Task: estimate the r2SCAN+SOC result for Ba2Sr4MgIn (P4mm) (remark: doubtful: it includes the strain energy of another functional's geometry).
Answer: energy of mixing from BaSr2Mg and BaSr2In in the P4mm structure -5.047 meV/atom